Calculated properties

ωB97M-V//r²SCAN+rVV10 gives acetylacetone (enol) adsorbed on 4H-SiC(000-1), with one H on each top C atom (coverage 1.02 per nm², intact) (remark: not checked against measurements) an electronic adsorption energy ΔE_ads, exothermic negative of -0.59 eV.
r²SCAN on r²SCAN+rVV10 geometries gives a C atom (in C2H5Al; bonded to 3 H and C) of the adsorbed product of the step O-H* + O-AlEt2* → (O)2AlEt* + C2H6 (earlier: AlEt3 monomer binds at O-H and loses Et as C2H6) on amorphous InGaZnO4 with 6.9 OH per nm² (coverage 0.86 per nm²) (remark: one small patch, and a learned potential made the glass; the surface is metastable, as it has a lower form; the product may have lower forms) a Bader effective charge of carbon in the ground state of 0.02 e, a Bader charge on C in the core-hole state, including the charge of the hole of -1.08 e and a number of electrons gained by the adsorbate on core-hole formation from Bader analysis, which overestimates the charge transfer of 0.11.
r²SCAN+rVV10 on rescaled rev-vdW-DF2 geometries predicts that Sc in place of one Ir atom 2.3 Å below the Al/Ir-terminated IrAl(110) surface (remark: the same calculation in rev-vdW-DF2 missed its lab check on pure metals) has a formation energy of substitutional Sc on the Ir site (referenced to the elemental solids) of 0.39 eV and a seg. energy (ref. like site at depth 4.4 Å, negative favors this site) of -1.16 eV.
HSE06 hybrid DFT gives interstitial O atom in the vicinity of the a-Al2O3/a-InGa3Zn2O8 interface (5.8 Å into the amorphous InGa3Zn2O8 from interface 1, bonded to 1 O at charge +2, bonded to 1 Ga + 2 In + 1 Zn at charge -2) (remark: one site in one model; the glass itself may hold the carrier; this method missed its lab check; includes rebonding) a vertical charge transition level above the VBM of amorphous InGa3Zn2O8 (charge +2 → +1) of 2.91 eV, an ionic relaxation energy in charge state +1 after a vertical transition from charge state +2 of 1.97 eV and a ΔQ (+2/+1) of 8.1 amu^½ Å.
r²SCAN on HSE06 geometries gives Ir substituting for Si in beta-silicon nitride in P63/m, hexagonal (charge -2, spin 1/2, about C1 symmetry, nucleus: N with 2 Si at 1.64 Å and 1 Ir at 2.14 Å, 2.14 Å from the atom with the most spin) (remark: the ground state is unsure; in a test radical the isotropic part was over 25% off the all-electron value) a ¹⁴N Fermi contact hyperfine constant of 35.5 MHz and a dipolar hyperfine coupling T of ¹⁴N (A∥ = A_iso + 2T) of 5.64 MHz.
HSE06 hybrid DFT predicts that a N–Sn defect pair (N(i)–Sn(Hf)) in monoclinic hafnia (charge +2, spin 1/2, about C1 symmetry, nucleus: O with 1 N at 1.37 Å and 3 Hf at 2.24 to 2.41 Å, 1.37 Å from the atom with the most spin) has a site-projected net spin of p character (PAW sphere) of 0.076 electrons.
r²SCAN+rVV10 gives the etch step (*Ge)2(*GeH)Ge(OH) + H2O(g) + H2O(g) → (*Ge)2Ge(OH)2 + *GeH2 + H2O(g) (H2O breaking the Ge-Ge dimer bond, with a second H2O as the proton's relay) on hydrogen-passivated Ge(100)-2×1 surface with one hydrogen atom on each dimer atom (1.28 nm² cell) (remark: its k-points omit Γ, so the gap may be too wide) a vacuum-aligned HOMO level of the starting slab of -4.93 eV, a vacuum-aligned LUMO level of the starting slab of -3.54 eV, a slab HOMO energy vs. vacuum after reaction, with any gas-phase product removed of -4.95 eV and a lowest unoccupied energy level of the slab relative to vacuum after the reaction step and removal of any gaseous product of -3.50 eV.
r²SCAN-D4//ωB97X-D3(BJ) predicts that the vapor-phase ligand metathesis of ReF6 with Al(C2H5)3 giving Re(C2H5)F5 and Al(C2H5)2F (remark: not checked against measurements; strong spin-orbit coupling is left out) has an activation enthalpy ΔH‡ at 298 K for the doublet pathway from isolated reactants of -16.8 kJ mol⁻¹.
r²SCAN-D4//ωB97X-D3(BJ) predicts that the precursor complex in the gas-phase ligand metathesis of RuCl2(CO)3 with Al(CH3)3 giving Ru(CH3)Cl(CO)3 and Al(CH3)2Cl (singlet) (remark: not checked against measurements) has a H_rel (298 K, separated reactants as zero) of -47.8 kJ mol⁻¹.
r2SCAN meta-GGA predicts that an O atom (neighbours In at 2.13 Å (which has 5 O), In at 2.29 Å (5 O), In at 2.32 Å (6 O), In at 2.33 Å (5 O); 2.4 Å from the defect) at an O vacancy (charge 0; the missing O was bonded to 3 In; nearest metals In at 1.9 Å, In at 1.9 Å, In at 2.5 Å, In at 3.0 Å and Ga at 3.4 Å) in amorphous In-Ga-Zn oxide (In:Ga:Zn = 3:2:1) (remark: not checked against measurements; a learned potential made the glass; with the core hole its sign may differ) has an initial-state O 1s core-level binding energy shift relative to the O average in the defect-free film of 0.40 eV and an O 1s binding energy shift in the initial-state approximation, relative to the same atom without the defect of 0.62 eV.
DD-PBE0 on HSE06 geometries predicts that a Ti–F defect pair (Ti(Zr)–F(O)) in monoclinic zirconium dioxide in P21/c, monoclinic (charge -1, spin 1, on the O site with 3 Zr at a mean 2.09 Å, about C1 symmetry, nucleus: O with 3 Zr at 2.12 to 2.18 Å and 1 Ti at 2.27 Å, 2.27 Å from the atom with the most spin) has an isotropic hyperfine parameter a for ¹⁷O of 1.01 MHz, a ¹⁷O anisotropic hfi parameter (A∥ − a)/2 of 0.99 MHz and a spin-up minus spin-down electron count in the atom's Voronoi cell of 0.037 electrons.
r²SCAN+rVV10 predicts that the reaction La* + 3 Cl* + en(g) → La vacancy + LaCl3(en)(g) (en = ethylenediamine) at a top La atom (originally bonded to 8 Cl) on LaCl3(10-10) (1.96 nm² cell) (remark: not checked against measurements) has an overall reaction energy, normalised to the number of atoms removed of 2.81 eV.
r2SCAN meta-GGA predicts that a Zn atom (bonded to 4 O; 2.43 Å from the defect) at interstitial H (charge -1; as a hydroxyl; nearest metals Ga at 2.3 Å, Zn at 2.4 Å, Zn at 2.7 Å, In at 2.8 Å and Ga at 2.8 Å) in amorphous InGaZnO_x (In/Ga/Zn molar ratio 1/3/2) (remark: not checked against measurements; a learned potential made the glass; metals trap two of the electrons, and in HSE06 such forms are almost never as stable as charge +1; includes a lasting rearrangement of the glass; without the cell's charged background, about 0.2 eV higher per unit of positive charge; with the core hole its sign may differ) has an initial-state Zn 1s core-level binding energy shift relative to the Zn average in the defect-free film of 0.73 eV and a Zn 1s binding energy shift in the initial-state approximation, relative to the same atom without the defect of 0.71 eV.
DFT-LDA gives a (001)-oriented SrTiO3/SrZrO3 perovskite superlattice (1 and 3 cation planes in turn, stress-free, space group Pc, pseudocubic axes a ≤ b) (remark: the same calculation in r2SCAN+rVV10 missed its lab check; the cell is polar, so this may be a frozen ferroelectric's response; omits the quantum motion that keeps real SrTiO3 non-polar) an ω_soft (E ∥ a) of 150 cm-1, a soft-mode frequency along the b axis of 150 cm-1, a polar soft-mode frequency ωSM along c of 87 cm-1, a soft-mode fraction of the ionic dielectric constant along a of 0.06, a fractional soft-mode contribution to ε_ion along b of 0.06 and a relative contribution of the soft mode to the lattice dielectric constant along c of 0.11.
ωB97M-V/SMD//B3LYP-D4 with 12 explicit outer waters predicts that the ligand exchange [Hf(OH)6]²⁻ + C7H6O3 → [Hf(C7H4O3)(OH)4]²⁻ + 2 H2O in water (ligand, in any protonation state: salicylate) (remark: not checked against measurements, and ωB97M-V/SMD's mean absolute error on binding constants is 2.5 log units; a structure keeps a stray imaginary mode) has a log K at 25 °C of 13.1 and a standard reaction Gibbs energy at 25 °C of -75.0 kJ mol⁻¹.
r2SCAN meta-GGA predicts that an O atom (bonded to 2 In and 2 Zn; 2.86 Å from the defect) at an O vacancy holding one H (charge -1; as H on metal; the missing O was bonded to 2 In and 1 Zn; nearest metals In at 1.4 Å, In at 2.0 Å, Zn at 3.1 Å, Zn at 3.2 Å and In at 3.7 Å) in amorphous indium zinc oxide with an atomic In:Zn ratio of 2:1 (remark: not checked against measurements; a learned potential made the glass; metals trap two of the electrons, and in HSE06 such forms are almost never as stable as charge +1; includes a lasting rearrangement of the glass; without the cell's charged background, about 0.2 eV higher per unit of positive charge; with the core hole its sign may differ) has an initial-state O 1s core-level binding energy shift relative to the O average in the defect-free film of -0.25 eV and an O 1s binding energy shift in the initial-state approximation, relative to the same atom without the defect of -0.09 eV.